Q: What does r2SCAN+rVV10 give for a free-standing (111) slab of polar orthorhombic (Pca21) ZrO2 with 5 cation layers (polar axis ∥ c, double-sided H2O adsorption at 1 per 46 Å² per face) (remark: not checked against measurements; it may have no barrier to the lower form; only metastable)?
A: The ⟨q_Bader⟩ of cations in cation layer 1 (numbered from the surface that P points to) is 2.66 e, the ⟨q_Bader⟩ of cations in cation layer 2 (numbered from the surface that P points to) is 2.68 e, the ⟨q_Bader⟩ of cations in cation layer 3 (numbered from the surface that P points to) is 2.68 e, the ⟨q_Bader⟩ of cations in cation layer 4 (numbered from the surface that P points to) is 2.68 e and the ⟨q_Bader⟩ of cations in cation layer 5 (numbered from the surface that P points to) is 2.67 e.

Task: estimate the r2SCAN+rVV10 result for a freestanding (001)-oriented monoclinic Hf0.5Zr0.5O2 (P21/c) thin film with a thickness of 6 cation layers (Hf and Zr on alternate atomic planes, top and bottom surfaces each with 1 × (2 Cl in place of one O) per 27 Å² cell) (remark: not checked against measurements).
Answer: mean QTAIM charge of the cations in cation plane 1 from the surface with the higher vacuum level 2.58 e, mean QTAIM charge of the cations in cation plane 2 from the surface with the higher vacuum level 2.66 e, mean QTAIM charge of the cations in cation plane 3 from the surface with the higher vacuum level 2.66 e, mean QTAIM charge of the cations in cation plane 4 from the surface with the higher vacuum level 2.66 e, mean QTAIM charge of the cations in cation plane 5 from the surface with the higher vacuum level 2.66 e and mean QTAIM charge of the cations in cation plane 6 from the surface with the higher vacuum level 2.58 e

Q: What does r2SCAN+rVV10 give for a free-standing (111) film of 5 cation layers cut from monoclinic (P21/c) HfO2 (with 3 HCl taken up on each face per 49 Å² cell) (remark: not checked against measurements; sensitive to the arrangement of H)?
A: The mean QTAIM charge of the cations in cation plane 1 from the surface with the higher vacuum level is 2.63 e, the mean QTAIM charge of the cations in cation plane 2 from the surface with the higher vacuum level is 2.65 e, the mean QTAIM charge of the cations in cation plane 3 from the surface with the higher vacuum level is 2.65 e, the mean QTAIM charge of the cations in cation plane 4 from the surface with the higher vacuum level is 2.65 e and the mean QTAIM charge of the cations in cation plane 5 from the surface with the higher vacuum level is 2.63 e.

Task: estimate the r2SCAN+rVV10 result for a freestanding rutile-type SnO2 (P42/mnm) nanosheet with (001) faces and a thickness of 3 cation layers (pristine surface) (remark: not checked against measurements).
Answer: mean cation Bader charge Q_B in cation layer 1 from the surface, averaged over the upper and lower faces 2.31 e and mean cation Bader charge Q_B in cation layer 2 from the surface, averaged over the upper and lower faces 2.55 e

Task: estimate the r2SCAN+rVV10 result for a freestanding rutile-type TiO2 (P42/mnm) nanosheet with (100) faces and a thickness of 6 cation layers ((2×2) surface cell of 54 Å², 1 H2O adsorbed per side) (remark: not checked against measurements).
Answer: mean cation Bader charge Q_B in cation layer 1 from the surface, averaged over the upper and lower faces 2.29 e, mean cation Bader charge Q_B in cation layer 2 from the surface, averaged over the upper and lower faces 2.35 e and mean cation Bader charge Q_B in cation layer 3 from the surface, averaged over the upper and lower faces 2.36 e

Q: What does r2SCAN+rVV10 give for a free-standing (01-12) film of 8 cation layers cut from α (corundum, R-3c) Al2O3 (indexed on a 4.8 × 4.8 × 13.0 Å cell, with 3 H2O taken up on each face per 24 Å² cell) (remark: not checked against measurements)?
A: The mean cation Bader charge Q_B in cation layer 1 from the surface, averaged over the upper and lower faces is 2.52 e, the mean cation Bader charge Q_B in cation layer 2 from the surface, averaged over the upper and lower faces is 2.52 e, the mean cation Bader charge Q_B in cation layer 3 from the surface, averaged over the upper and lower faces is 2.52 e and the mean cation Bader charge Q_B in cation layer 4 from the surface, averaged over the upper and lower faces is 2.52 e.

Q: What does r2SCAN+rVV10 give for an unsupported w-AlN(0001) film (P6_3mc, 10 cation layers) (2×2 surface unit cell, area 33 Å², 3 F⁻ added to the positively charged face and an equal number of H⁺ to the negatively charged face) (remark: not checked against measurements)?
A: The ⟨q_Bader⟩ of cations in cation layer 1 (numbered from the surface that P points to) is 2.44 e, the ⟨q_Bader⟩ of cations in cation layer 2 (numbered from the surface that P points to) is 2.41 e, the ⟨q_Bader⟩ of cations in cation layer 3 (numbered from the surface that P points to) is 2.41 e, the ⟨q_Bader⟩ of cations in cation layer 4 (numbered from the surface that P points to) is 2.41 e, the ⟨q_Bader⟩ of cations in cation layer 5 (numbered from the surface that P points to) is 2.41 e and the ⟨q_Bader⟩ of cations in cation layer 6 (numbered from the surface that P points to) is 2.41 e.

Q: What does r2SCAN+rVV10 give for an unsupported (110) thin film of fluorite-structured CeO2 (Fm-3m) with 9 cation layers (pristine surface) (remark: not checked against measurements)?
A: The mean cation Bader charge Q_B in cation layer 1 from the surface, averaged over the upper and lower faces is 2.31 e, the mean cation Bader charge Q_B in cation layer 2 from the surface, averaged over the upper and lower faces is 2.38 e, the mean cation Bader charge Q_B in cation layer 3 from the surface, averaged over the upper and lower faces is 2.38 e, the mean cation Bader charge Q_B in cation layer 4 from the surface, averaged over the upper and lower faces is 2.39 e and the mean cation Bader charge Q_B in cation layer 5 from the surface, averaged over the upper and lower faces is 2.38 e.